crystal; method; Si-F bond length in the transition state (breaking bond) [Å]; absolute value of the transition-state imaginary frequency, frozen slab [cm-1]; transition-state net Bader charge of the adsorbate [e]; ΔZPE‡ (forward) [eV]
dissociation of adsorbed SiF3N(CH3)2 into SiF2N(CH3)2* and F* on Si-terminated Mo5Si3(110); rev-vdW-DF2; 1.70; 84; -0.34; 0.00